DFT results

When a neutral O-site vacancy in Sr$_{10}$(PO$_4$)$_6$S (P$\bar{3}$) (Wyckoff site 6g, x = 0.1, y = 0.38, z = 0.07, oxygen-rich environment) is calculated with r2SCAN meta-GGA, the E$_f$ is 5.07 eV.
When a neutral Si-site vacancy in Fe$_2$Si (P$\bar{3}$m1) (Si-rich regime) is calculated with r2SCAN meta-GGA (remark: ends as Fe on Si's site beside a vacancy of Fe), the E$_f$ is 2.16 eV.
When a neutral Zn-site vacancy in ordered Cd$_{0.25}$Zn$_{0.75}$S (P$\bar{4}$3m) (Zn-rich regime) is calculated with r2SCAN meta-GGA, the E$_f$ is 4.60 eV.
We ran r2SCAN meta-GGA on a neutral Ta-site vacancy in orthorhombic Ta$_3$N$_5$ (8f site at (0, 0.13, 0.56), Ta-rich conditions) and found that its E$_f$ is 8.74 eV.
When a neutral La-site vacancy in La$_2$ScMgO (P4/mmm) (La-rich regime) is calculated with r2SCAN meta-GGA, the E$_f$ is 1.70 eV.
When a neutral Fe-site vacancy in orthorhombic FeSi$_2$ (8f site at (0, 0.19, 0.19), Fe-rich conditions) is calculated with r2SCAN meta-GGA, the E$_f$ is 3.53 eV.
We ran r2SCAN meta-GGA on a neutral Zr vacancy in beta-ZrSi (Cmcm) (Zr-rich) and found that its E$_f$ is 3.90 eV.
When a neutral O vacancy in γ-TeO2 (P212121) (site 4a at 0.17 0.25 0.22, O-rich) is calculated with r2SCAN meta-GGA, the E$_f$ is 2.62 eV.
We ran r2SCAN meta-GGA on a neutral Si-site vacancy in LaPt$_2$Si$_2$ (P4/nmm) (2b lattice site, (x, y, z) = (0.75, 0.25, 0.5), Si-rich chemical potential limit) and found that its E$_f$ is 1.61 eV.
We ran r2SCAN meta-GGA on a neutral Pt-site vacancy in orthorhombic PtGe (Pt-rich regime) and found that its E$_f$ is 1.18 eV.
We ran r2SCAN meta-GGA on a neutral Ti-site vacancy in Ti$_8$Mo$_2$Ir (C2/m) (Wyckoff position 4i (0.36, 0, 0.77), Ti-rich limit) and found that its E$_f$ is 1.60 eV.
We ran r2SCAN meta-GGA on a neutral Cu-site vacancy in NiCu$_3$ (I4/mmm) (Wyckoff position 4d at (0, 0.5, 0.25), in the Cu-rich limit) and found that its E$_f$ is 1.44 eV.
We ran r2SCAN meta-GGA on a neutral vanadium-site vacancy in (VO)$_2$(SeO$_3$)$_3$ (P2$_1$/c) (in the vanadium-rich limit, 4e position at fractional coordinates 0.34, 0.55, 0.65) and found that its E$_f$ is 11.42 eV.
When a neutral Cu-site vacancy in Rb$_2$CuVS$_4$ (Fddd) (Cu-rich regime) is calculated with r²SCAN+rVV10, the E$_f$ is 1.96 eV.
When a neutral Ti-site vacancy in Ti$_5$Si$_4$ (P4$_1$2$_1$2) (8b lattice site, (x, y, z) = (0.0, 0.85, 0.12), Ti-rich chemical potential limit) is calculated with r2SCAN meta-GGA, the E$_f$ is 3.06 eV.
When a neutral Rb-site vacancy in RbZn$_4$(BO$_3$)$_3$ (P2/c) (Rb-rich regime) is calculated with r2SCAN meta-GGA, the E$_f$ is 5.13 eV.
We ran r2SCAN meta-GGA on a neutral Sn-site vacancy in SnS$_2$ (Fd$\bar{3}$m) (Sn-rich regime) and found that its E$_f$ is 3.74 eV.
We ran r²SCAN+U on a neutral Si-site vacancy in CaMoSiO$_5$ (C2/c) (Si-rich regime) and found that its E$_f$ is 6.63 eV.
When a neutral Si-site vacancy in La$_4$Si$_2$O$_7$Se$_3$ (I4$_1$/amd) (Si-rich regime) is calculated with r2SCAN meta-GGA, the E$_f$ is 8.92 eV.
We ran r2SCAN meta-GGA on a neutral Sc-site vacancy in AuCu3-type ScPd$_3$ (Sc-rich regime) and found that its E$_f$ is 4.94 eV.
When a neutral Te-site vacancy in PbSnTe$_2$ (P4/mmm) (1b lattice site, (x, y, z) = (0, 0, 0.5), Te-rich chemical potential limit) is calculated with r²SCAN+rVV10, the E$_f$ is 2.26 eV.
When a neutral Nb-site vacancy in NbS$_4$ (C2/c) (Nb-rich regime) is calculated with r²SCAN+rVV10, the E$_f$ is 5.22 eV.
We ran r²SCAN+rVV10 on a neutral Si-site vacancy in orthorhombic inverse perovskite Sr$_3$SiO (Si-rich regime) and found that its E$_f$ is 2.95 eV.
When a neutral S-site vacancy in B1 ScS (S-rich regime) is calculated with r2SCAN meta-GGA, the E$_f$ is 4.26 eV.
We ran r2SCAN meta-GGA on a neutral O-site vacancy in SrPd$_3$O$_4$ (Pm$\bar{3}$n) (O-rich regime) and found that its E$_f$ is 3.50 eV.
We ran r2SCAN meta-GGA on a neutral Fe-site vacancy in Fe$_3$Ga$_4$ (C2/m) (Wyckoff position 4i (0.49, 0, 0.31), Fe-rich limit) and found that its E$_f$ is 0.68 eV.
We ran r2SCAN meta-GGA on a neutral Ir-site vacancy in Ca$_5$Ir (Pnma) (Ir-rich regime) and found that its E$_f$ is 1.68 eV.
We ran r2SCAN meta-GGA on a neutral S-site vacancy in La$_2$MnZrS$_6$ (P2$_1$/c) (in the sulfur-rich limit, 4e position at fractional coordinates 0.26, 0.69, 0.44) and found that its E$_f$ is 4.07 eV.
We ran r2SCAN meta-GGA on a neutral O-site vacancy in CaAl$_4$O$_7$ (C2/c) (8f site at (0.12, 0.25, 0.65), O-rich conditions) and found that its E$_f$ is 6.46 eV.
When a neutral Ag-site vacancy in Ag$_6$Au (R$\bar{3}$m) (Ag-rich chemical potential, lattice site 6c, frac. coords. [0, 0, 0.43]) is calculated with r2SCAN meta-GGA, the E$_f$ is 0.45 eV.
We ran r2SCAN meta-GGA on a neutral Pt-site vacancy in SrPt$_3$Al$_2$ (P6/mmm) (Pt-rich regime) and found that its E$_f$ is 2.54 eV.
We ran r2SCAN meta-GGA on a neutral In vacancy in In6MoO12 (R-3) (In-rich) and found that its E$_f$ is 7.36 eV.